PBEsol run on (100) Mg2LaPt2 surface (space group I4/mmm), 6.1 Å slab finished: calculated electronic band gap = 0.00 eV
HISS run on (001) GdPd2Si surface (space group Pnma), 8.3 Å slab finished: calculated electronic band gap = 0.00 eV
PBEsol run on Mn3Fe2Ge3 (space group P63/mcm) finished: calculated electronic band gap = 0.00 eV
HSE06 run on (11-20) Zn2In2O5 surface (space group R3m), 6.9 Å slab finished: calculated electronic band gap = 2.41 eV [expt.: Zn2In2O5 (phase not stated): band gap = 2.8 eV (n-type conducting)]
PBEsol run on (11-20) CoCu3 surface (space group P-6m2), 6.2 Å slab finished: calculated electronic band gap = 0.00 eV
PBEsol run on (001) Mg3IrCu surface (space group Cmcm), 8.9 Å slab finished: calculated electronic band gap = 0.00 eV
HISS run on Ti5In2Bi (space group I4/mmm), (100) surface, 10.4 Å film finished: calculated electronic band gap = 0.00 eV
LDA run on (10-11) RuPt2Al4 surface (space group R-3m), 10.8 Å slab finished: calculated electronic band gap = 0.00 eV
r²SCAN run on (001) Rb2HgGeSe4 surface (space group I-42m), 10.4 Å slab finished: calculated electronic band gap = 0.00 eV
HSEsol run on (100) Sc4SiSe3 surface (space group I4/mmm), 13.5 Å slab finished: calculated electronic band gap = 0.00 eV
HSEsol run on (001) VMo11 surface (space group Immm), 6.6 Å slab finished: calculated electronic band gap = 0.00 eV
HSE06 run on Ba2Sr2N2FBr (space group P2/m) finished: calculated electronic band gap = 2.29 eV
PBEsol run on Ba2AuCu (space group Amm2), (110) surface, 9.7 Å film finished: calculated electronic band gap = 0.00 eV
HSE06 run on NaIBr3 (space group P-1) finished: calculated electronic band gap = 2.57 eV
HISS run on NiV2Se4 (space group C2/m), (010) surface, 6.7 Å film finished: calculated electronic band gap = 0.00 eV
HISS run on Ca2ZrO4 (space group Pbam), (100) surface, 11.4 Å film finished: calculated electronic band gap = 4.41 eV